Calculated properties

At the PBEsol level, NaAgS (P6_3/mmc, no. 194) shows an average volume per atom of 20.0 Å^3/atom. According to HSE06, CuSn2 (R-3m, no. 166) (at the lattice parameters of AuSn2) (remark: doubtful) has a ⟨v_F⟩ of 9.997 10⁵ m/s.